We ran PET-OMat-S (machine-learned potential) on Cu2SrP (I-4m2, tetragonal) and found that its E_form is -0.42 eV/atom.

We ran PET-OMAD-S (machine-learned potential) on Ag5Ca (P6/mmm, hexagonal) and found that its E_form is -0.15 eV/atom.

We ran HSE on Sb3GaAlN5 (R3m, rhombohedral) and found that its E_form is 0.25 eV/atom.

We ran PET-OMAD-S (machine-learned potential) on Si6CSn3Ge2 (C2, monoclinic) and found that its atomic volume is 21.4 A^3/atom.

When GaCoFeV (F-43m, cubic) ((001) in-plane biaxial strain of -0.8%) is calculated with SevenNet-0 (machine-learned potential), the E_strained − E_unstrained is 0.577 meV/atom and the average in-plane stress (tensile positive) is -0.956 GPa.

When PtCuRu2O8 (Immm, orthorhombic) is calculated with r²SCAN, the maximum distance from O to its first-shell neighbors is 2.025 Å.

We ran GGA-PBEsol on KCl2F (P4/mmm, tetragonal) (in the RbCl2F lattice) and found that its wavenumber of the lowest-lying optical phonon at the Brillouin zone centre (negative if imaginary) is 57.62 cm⁻¹, its direction-averaged optical dielectric constant is 3.070, its zero-frequency electronic refractive index (directional average) is 1.752 and its refractive index difference n_e − n_o is 0.858.

When Ra2LaRuO6 (Fm-3m) is calculated with r²SCAN (remark: not the ground state), the wavenumber of the lowest-lying optical phonon at the Brillouin zone centre (negative if imaginary) is 60.17 cm⁻¹.